First-principles data

- ZrScN [#156]: r²SCAN mass density 5.41 g/cc, signed distance to the hull of all other phases (positive above) 18 meV atom⁻¹, E_coh 6.28 eV atom⁻¹, density of states at the Fermi energy 0.29 per eV per atom